Computed values

gas-phase bond fission of CH2FCl yielding CH2F + Cl
functional: CCSD(T)//ωB97X-D3(BJ)
remark: not checked against measurements
bond dissociation energy (BDE) at 0 K: 3.57 eV

gas-phase dissociation BMe(NMe2)2 → B(NMe2)2 + CH3
functional: r2SCAN-D4//ωB97X-D3(BJ)
remark: not checked against measurements
bond dissociation energy (BDE) at 0 K: 3.91 eV

gas-phase bond fission of AsHBr2 yielding AsHBr + Br
functional: CCSD(T)//ωB97X-D3(BJ)
remark: not checked against measurements
bond dissociation energy (BDE) at 0 K: 2.52 eV

gas-phase dissociation AlMe(NH3) → AlMe + NH3
functional: PBE0-D3(BJ)//ωB97X-D3(BJ)
remark: not checked against measurements
bond dissociation energy (BDE) at 0 K: 0.46 eV

gas-phase bond fission of MnCl2 yielding MnCl + Cl
functional: r2SCAN-D4//ωB97X-D3(BJ)
remark: not checked against measurements
bond dissociation energy (BDE) at 0 K: 4.51 eV

the gas-phase dissociation TiOBr → TiO + Br
functional: B2GP-PLYP-D3(BJ)//ωB97X-D3(BJ)
remark: not checked against measurements
bond dissociation energy (BDE) at 0 K: 4.00 eV

the gas-phase dissociation AuMe(CNMe) → Au(CNMe) + CH3, CNMe: methyl isocyanide
functional: PBE0-D3(BJ)//ωB97X-D3(BJ)
remark: not checked against measurements
bond dissociation energy (BDE) at 0 K: 3.45 eV

Cu–I bond in gas-phase CuI
functional: CCSD(T)//ωB97X-D3(BJ)
remark: not checked against measurements; includes a large, rough spin-orbit shift
bond dissociation energy (BDE) at 0 K: 2.79 eV

reaction Fe(C4H6)(CO)3(g) → Fe(C4H6)(CO)2(g) + CO(g), ligand: butadiene
functional: B2GP-PLYP-D3(BJ)//ωB97X-D3(BJ)
remark: not checked against measurements; the double hybrid and the other functionals disagree; a ground state's spin is unsure; spin-contaminated
bond dissociation energy (BDE) at 0 K: 3.44 eV

gas-phase dissociation CH2C≡CH → C2H + CH2, parent molecule: propargyl radical
functional: CCSD(T)//ωB97X-D3(BJ)
remark: not checked against measurements
bond dissociation energy (BDE) at 0 K: 6.19 eV

reaction HfF(OH)3(g) → HfF(OH)2(g) + OH(g)
functional: B2GP-PLYP-D3(BJ)//ωB97X-D3(BJ)
remark: not checked against measurements
bond dissociation energy (BDE) at 0 K: 5.71 eV

the gas-phase dissociation Pd(PMe3) → Pd + PMe3
functional: PBE0-D3(BJ)//ωB97X-D3(BJ)
remark: not checked against measurements
bond dissociation energy (BDE) at 0 K: 2.11 eV

gas-phase dissociation SnH2(thf) → SnH(thf) + H, thf: tetrahydrofuran
functional: PBE0-D3(BJ)//ωB97X-D3(BJ)
remark: not checked against measurements
bond dissociation energy (BDE) at 0 K: 2.65 eV

the gas-phase dissociation GaFBr → GaBr + F
functional: ωB97M-V//ωB97X-D3(BJ)
remark: not checked against measurements
bond dissociation energy (BDE) at 0 K: 3.08 eV

gas-phase bond fission of TaO2Br yielding TaOBr + O
functional: ωB97M-V//ωB97X-D3(BJ)
remark: not checked against measurements; a ground state's spin is unsure
bond dissociation energy (BDE) at 0 K: 6.91 eV

gas-phase dissociation SnMe2I2 → SnMeI2 + CH3
functional: B2GP-PLYP-D3(BJ)//ωB97X-D3(BJ)
remark: not checked against measurements
bond dissociation energy (BDE) at 0 K: 2.71 eV